With DD-r²SCAN, we obtain for a vacancy of Hf next to a vacancy of O in HfSiO4 in I41/amd (in its lowest form at each charge) (remark: not checked against measurements) a relaxation volume of the defect with charge -2, electron chemical potential at the VBM of 8.9 Å^3, a trace of the relaxation volume tensor for q = -2, EF at the CBM of 1.1 Å^3, a slope of defect formation energy vs. (001) biaxial tensile strain, charge state -2, Fermi level at VBM of -99 meV/%, a minimum ∂E_form/∂ε over orientations, uniaxial tension along [100] with lateral relaxation, charge state -2, Fermi level at Ev of -84 meV/% and a strain coefficient of the formation energy (tension positive) for uniaxial loading along [100] with free lateral relaxation, most positive over orientations, charge -2, Fermi level at EV of -10 meV/%.
Calculations on interstitial Si in bixbyite In2O3 in Ia-3 (in the lowest form on its migration path) with r2SCAN (remark: not checked against measurements) yield a relaxation volume of the defect with charge +4, electron chemical potential at the VBM of 26.7 Å^3 and a trace of the relaxation volume tensor for q = +4, EF at the CBM of 48.3 Å^3.
With HSE06, we obtain for a pair made of B at a substitutional site and In at a substitutional site in Si (most stable geometry for each charge state) (remark: the spin is unsure) a relaxation volume in charge state 0 of -3.0 Å^3, a biaxial strain coefficient of the formation energy, (001) plane, tensile strain positive, charge state q = 0 of 23 meV/%, a minimum ∂E_form/∂ε over orientations, uniaxial tension along [110] with lateral relaxation, charge state 0 of -22 meV/% and a rate of change of the formation energy with uniaxial-stress tensile strain along [110], q = 0, highest value over orientations of 43 meV/%.
Calculations on the Ti self-interstitial in titanium silicide (TiSi2) in Fddd (a shortest, b intermediate, c longest) with r2SCAN (remark: a host atom left its site as it relaxed) yield a point-defect relaxation volume from a 192-site supercell calculation of 23.2 Å^3, a d_min(defect–Si) of 2.41 Å and a Bader charge on the Ti point-defect atom of 0.92 e.